Calculated properties

formula  symmetry  case  theory  remark  result
Sr2TiHfO6  P4/mmm  at 4.5 gigapascals  optB88-vdW  -  volume 12.9 Å³ per atom
ordered W0.8Mo0.2  R-3m  -  rev-vdW-DF2  -  formation energy 0.00 eV per atom
SrCr4O7  C2/c  -  r2SCAN  -  net magnetic moment 1.00 μB per atom
Li2ZnTiH8  P-1  -  PBEsol  doubtful  mean electron effective mass 1.44 electron masses